Calculated properties

compound, case, method, energy of cleavage [J/m^2]
brucite H₂MgO₂, "nanosheet, 1 ML", rVV10, 0.5